gaseous SiMe4, name: tetramethylsilane; G0W0@ωB97X-D3(BJ)//ωB97X-D3(BJ) (remark: not checked against measurements); binding energy of occupied level 6 counted down from the HOMO, degenerate levels counted once 22.0 eV; binding energy of occupied level 7 counted down from the HOMO, degenerate levels counted once 23.1 eV